DFT results

LaTaGe, film, in (100) orientation,, ~8 Å thick, indexed on the ordered crystal's axes
functional: HSE06
calculated electronic band gap: 0.00 eV

Nb$_{5}$WMn$_{4}$ in No. 123
functional: PBEsol
calculated electronic band gap: 0.00 eV

FeCo$_{2}$S$_{4}$ in No. 141, neutral Co vacancy (VCo), cell size N$_{atoms}$ = 28
functional: PBEsol
density of electronic states g(E) within roughly 0.4 eV on either side of the Fermi level: 0.638 states/eV per atom

CaYPt4In2 in P-6m2
functional: PET-OMat-S (machine-learned potential)
C$_{44}$: 31.28 GPa
ν$_{VRH}$: 0.345
polycrystalline longitudinal elastic wave velocity v$_{l}$: 3.493 km/s
polycrystalline transverse sound velocity: 1.700 km/s
Debye temperature from elastic constants: 206.6 K

In$_{3}$NP$_{2}$ in No. 44, (010) face, 11.9 Å slab
functional: LDA
E$_{vac}$ − E$_{F}$: 5.36 eV

Pb3Sn2S5 in C2/m, (100) surface, 10.6 Å film
functional: PBEsol
surface energy σ: 0.53 J/m^2

Sc2In2S in R-3m, (11-20) surface, 3.5 Å film
functional: r²SCAN+SOC
E$_{vac}$ − E$_{F}$: 3.76 eV

In$_{2}$Ga$_{2}$BAs$_{5}$ in No. 119, (100) face, 5.9 Å slab
functional: TASK
remark: doubtful
E$_{vac}$ − E$_{F}$: 4.69 eV

Hf$_{4}$Zr$_{2}$GaBi$_{2}$ in No. 38
functional: MS1
remark: doubtful: the cell isn't fully relaxed
atomic volume: 21.9 A^3/atom

MgSc$_{5}$Ni$_{4}$ in No. 123, (110) face, 4.5 Å slab
functional: HSE06
E$_{vac}$ − E$_{F}$: 3.18 eV

Hf3Mn2Fe in P4/mmm, (101) surface, 11.8 Å film
functional: vdW-DF2
density of electronic states g(E) within roughly 0.2 eV on either side of the Fermi level: 0.840 states/eV per atom
spin polarisation near the Fermi level: -2.66 %
largest on-site spin moment: 3.564 μ_B

Mg5Ag4Cu in P4/mmm
functional: BEEF-vdW
density of electronic states g(E) within roughly 0.4 eV on either side of the Fermi level: 0.280 states/eV per atom